Calculated properties

[PBE0-D3(BJ)/SMD//B3LYP-D4] wet-chemical Si-H bond oxidation by aqueous H2SO5 in a Si(GeH3)3-H cluster representing SiGe, 3 extra explicit H2O, preassociated etchant at 1 mol/L, concerted oxidation (remark: this method missed its lab check; the change with temperature is unreliable; B3LYP-D4 and ωB97M-V disagree, so the saddle may be misplaced): log₁₀(k_TST/s⁻¹) per bond (80 °C, [preassociated etchant] = 1 M) = -3.9, log₁₀(k_TST/s⁻¹) per bond (130 °C, [preassociated etchant] = 1 M) = -3.0
[RPBE//r2SCAN+rVV10] initially bare Rh(100), after adsorbing 7.0 Br per nm², reaction HBr(g) → Br(surface) + 1/2 H2(g), 1.15 nm² cell (remark: r2SCAN+rVV10 missed its lab check; its electronic state is in doubt; r2SCAN+rVV10's magnetism here may be an artefact): mean ΔE_rxn from zero up to this coverage = -0.97 eV
[r2SCAN with a full core hole] amorphous oxide with a metal composition of In:Ga:Zn = 2:3:1, O atom (neighbours Ga at 1.90 Å (which has 3 O), Zn at 1.94 Å (4 O), In at 2.13 Å (5 O); 1.94 Å from the defect) at an O vacancy (charge 0; the missing O was bonded to 2 In, 1 Ga and 1 Zn; nearest metals Ga at 1.6 Å, In at 1.7 Å, Zn at 2.1 Å, In at 2.5 Å and In at 3.5 Å), smeared by 1 eV, energy axis anchored to the peak position measured for ZnO (remark: such values missed their lab check; a learned potential made the glass): O K-edge absorption onset at a cross section of 0.25 Mb = 531.47 eV, center of gravity of the O K-edge absorption from 528 to 548 eV = 538.20 eV, oxygen K-edge absorption peak energy (1st of 3 peaks) = 533.1 eV, absorption peak position E_peak at the O K edge (peak 2 of 3) = 535.4 eV, energy of the 3rd of 3 absorption maxima at the oxygen K edge = 540.2 eV
[r2SCAN] boron diffusing along a symmetric Σ3 (111)[1-10] tilt boundary in FCC iridium (remark: this method missed its lab check): substitutional boron energy relative to the most stable boron state there = 0.46 eV, relative energy of interstitial B, referenced to the most stable B state there = 0.00 eV
[PBEsol on r2SCAN+rVV10 geometries] slab model of the orthorhombic Pca21 HfO2 (111) surface (free-standing, 6 cation layers), polar c axis, 1 OH⁻ and 1 H⁺ on the positive and negative faces respectively, doping 2 La_Hf and 1 O vacancy per 45 Å², dopants at the negative-face surface cation layer (remark: not checked against measurements; includes a lasting rearrangement of the host): solution energy E_sol of La from hexagonal La2O3, with release of monoclinic HfO2 = -0.656 eV per La
[PBEsol on HSE06 geometries] ferroelectric orthorhombic hafnia, tantalum–scandium defect pair (Ta_Hf–Sc_Hf), charge -1, spin 1/2, about C1 symmetry, nucleus: Hf with 7 O at 2.03 to 2.26 Å, 3.41 Å from the atom with the most spin (remark: the electron may be partly the host's own): net unpaired spin inside the atomic Voronoi polyhedron = 0.013 electrons
[PBEsol on HSE06 geometries] alpha-aluminum oxide, lanthanum–gallium defect pair (La_Al–Ga_Al), charge +2, spin 1, about C1 symmetry, nucleus: O with 2 Al at 1.89 to 1.94 Å, 1 Ga at 1.94 Å, 1 O at 2.17 Å and 1 La at 2.23 Å, 2.17 Å from the atom with the most spin: isotropic part of the ¹⁷O hyperfine tensor = -20.9 MHz, anisotropic ¹⁷O hyperfine coupling constant b (A∥ = a + 2b) = -21.7 MHz, oxygen-17 quadrupole coupling constant (QCC) = -2.85 MHz, net unpaired spin inside the atomic Voronoi polyhedron = 0.265 electrons
[rev-vdW-DF2 + harmonic transition-state theory] F penetration into C49-TiSi2 through its Si-terminated (021) surface, axes a < c < b, 1.2 F atoms/nm², from its most stable site up to 2.37 Å deep to that 2.37 to 4.73 Å deep (remark: not checked against measurements; the real surface would probably be partly covered by its own adatoms; a host atom moved far off its site; metastable, as a structure with a displaced host atom lies lower; a lower route may have been missed): log₁₀(k/s⁻¹) at 200 °C = 1.1, log₁₀(k/s⁻¹) at 300 °C = 3.1, log₁₀(k/s⁻¹) at 400 °C = 4.5
[binary-encounter-Bethe (BEB) theory on G0W0 levels//ωB97X-D3(BJ)] gaseous Al(tBu)Cl2, name: (tert-butyl)dichloroaluminium (remark: not checked against measurements): electron energy E_max at peak ionization cross section = 69 eV
[HSE06] an O vacancy near the interface of Hf0.5Zr0.5O2/SiO2 on Si(001), 1.7 Å into the amorphous Hf0.5Zr0.5O2 from interface 2, the first interface of SiO2 with Hf0.5Zr0.5O2, at a site bonded to 3 Hf (remark: one site in one model; not converged with the cell's size; a lower structure may be missing; this method missed its lab check): defect level (+2/0) above E_V of silicon = 0.68 eV, E_C − E_t (+2/0, Si) = 0.44 eV, E(+2/0) − E_V, with E_V of amorphous SiO2 = 4.16 eV, trap depth below the conduction band of amorphous SiO2, +2/0 transition = 3.32 eV, E(+2/0) − E_V, with E_V of amorphous Hf0.5Zr0.5O2 = 3.81 eV, trap depth below the conduction band of amorphous Hf0.5Zr0.5O2, +2/0 transition = 1.50 eV
[RPBE//r2SCAN+rVV10] β-Si3N4(0001) slab with 6.0 NH2 and 6.0 NH surface sites per nm², reaction N-Zr(NMe2)3* + N2H4 → N-Zr(NMe2)2(NHNH2)* + HNMe2 (co-reactant's ligand exchange; following N-H* + Zr(NMe2)4 → N-Zr(NMe2)3* + HNMe2; the grafted Zr is bonded to one NH and one NH2 of the surface), in-plane supercell area of 1.50 nm² (remark: not checked against measurements; includes a rearrangement of the surface): energy of adsorption of the unreacted species (exothermic taken as negative) = -0.28 eV
[r2SCAN on HSE06 geometries] c-boron nitride, magnesium–carbon defect pair (Mg_B–C_B), charge -1, spin 1/2, about C1 symmetry, nucleus: B with 4 N at 1.50 to 1.58 Å, 2.36 Å from the atom with the most spin (remark: this charge is never the stable one; in a test radical the isotropic part was over 25% off the all-electron value): ¹¹B isotropic HFCC = 28.5 MHz, axial part b of the boron-11 hyperfine tensor (where A∥ = a + 2b) = 2.11 MHz
[r2SCAN+rVV10//rev-vdW-DF2] dissociation of adsorbed Al(CH2CHCH2)Cl2 into Al(CH2CHCH2)Cl* and Cl* on Al-terminated Ni2Al3(10-11) (remark: the same calculation in rev-vdW-DF2 missed its lab check): E_TS − E_IS, with the adsorbed reactant as initial state = 0.09 eV, TS energy vs. gas-phase reactant = -2.81 eV
[rev-vdW-DF2 on r2SCAN+rVV10 geometries] amorphous-phase GeSe, reaction Ge-Ge + HF → Ge-F + H-Ge of one molecule with one Ge-Ge bond, one typical site, d(Ge–Ge) = 2.55 Å, attacked Ge bound to 2 Se + 2 Ge, leaving Ge to 3 Se + 1 Ge, ∠(attacked–leaving–neighbor) = 105°, 115°, 132° (remark: not checked against measurements; a learned potential made the glass): reactant complex energy with respect to the isolated molecule and the empty glass = 0.37 eV
[r2SCAN] amorphous oxide with a metal composition of In:Ga:Zn = 10:1:1, O atom (bonded to 2 In and 2 Zn; 2.45 Å from the defect) at an O vacancy holding one H (charge -1; as H on metal; the missing O was bonded to 4 In; nearest metals In at 2.0 Å, In at 2.0 Å, In at 2.5 Å, In at 2.5 Å and Zn at 3.4 Å) (remark: such values missed their lab check; a learned potential made the glass; it may ionize in a larger cell; metals trap two of the electrons, and in HSE06 such forms are almost never as stable as charge +1): C_Q (e²qQ/h) of ¹⁷O = -2.16 MHz, quadrupolar asymmetry parameter η_Q = 0.47
[r2SCAN+rVV10] AlN(0001), with OH on three in four of the top Al atoms and H2O on the rest, surface O atom (bonded to H and Al, and to Zr of the adsorbate; donating an H bond to O; level with the adsorbate-free surface's top heavy atom; one of 3 alike) beside intact adsorbed ZrCl4, coverage 1.00 per nm² (remark: the slab has an unscreened polarization field; the surface is metastable, as it has a lower form; partly dissociated, with a bond stretched by over 18%; a bond of the surface opens): d_O-H = 0.98 angstrom, d_O-Al = 1.78 angstrom, O–Zr bond length to the adsorbate = 2.26 angstrom, H···O distance as donor D in D–H···O = 2.03 angstrom